4H-SiC, vanadium substituting for Si next to an interstitial H atom, 4H polytype, charge +1, spin 1/2, on the quasi-cubic site of Si, about C1 symmetry, nucleus: Si with 4 C at 1.85 to 1.95 Å and 1 V at 2.62 Å, 2.62 Å from the atom with the most spin; r2SCAN on HSE06 geometries (remark: the isotropic part lacks core polarization); isotropic ²⁹Si hyperfine coupling a -32.2 MHz; axial ²⁹Si hyperfine coupling b (A∥ = a + 2b) -1.37 MHz
diamond cubic Si, substitutional Au atom next to a substitutional Ga atom (AuSi–GaSi), charge +1, spin 1/2, about Cs symmetry, nucleus: Si with 4 Si at 2.35 to 2.36 Å, 3.75 Å from the atom with the most spin, mean of 2 alike; r2SCAN on HSE06 geometries (remark: the isotropic part lacks core polarization); isotropic ²⁹Si hyperfine coupling a -17.7 MHz; axial ²⁹Si hyperfine coupling b (A∥ = a + 2b) -4.37 MHz